Within WC, rhombohedral AsI$_6$Li$_2$Tl (R-3, No. 148) is found to have a m$_h$* (harmonic average over directions) of 0.408 mₑ.